First-principles data

cubic Zr₃Sc (Pm3̄m), [110]–[001] shear strain: +3.38% by PET-MAD-S 1.6 (machine-learned potential) -> energy relative to the unstrained structure 3.030 meV per atom, shearing stress 1.252 GPa